Calculated properties

## orthorhombic tantalum pentoxide (Cmmm)
r2SCAN+rVV10 results
magnetic moment per atom: 0.00 μB/atom

## rhombohedral Rb3Au3P2 (R-3m)
r2SCAN+rVV10 results
remark: without LO-TO splitting
highest phonon wavenumber at q = 0 (without LO–TO splitting): 336 cm-1

## orthorhombic potassium trifluorostannate(II) (Pmmn)
r2SCAN+rVV10 results
mass per unit volume: 3.78 g/cm^3
energy relative to competing phases: 8 meV/atom
E_coh: 4.15 eV/atom

## Rb3TeO3F3 (R3)
DFT (r2SCAN) results
remark: without LO-TO splitting
highest phonon wavenumber at q = 0 (without LO–TO splitting): 779 cm-1

## tetragonal Pd2Cd2In (P4/mbm)
PBEsol, at 300 K with vibrations results
atomic volume at 300 K with phonon contributions (PBEsol): 18.70 A^3/atom

## cubic Hg3S2F2 (I213)
DFT (r2SCAN) results
electronic contribution to the dielectric constant from r2SCAN: 5.47

## rhombohedral NaInBr2 (R-3m)
r2SCAN+rVV10 results
magnetic moment per atom: 0.00 μB/atom

## rhombohedral Li4TiAlB4 (R-3m)
DFT (r2SCAN) results
mass per unit volume: 1.88 g/cm^3
energy relative to competing phases: 59 meV/atom
E_coh: 4.36 eV/atom
DOS at EF: 0.24 per eV per atom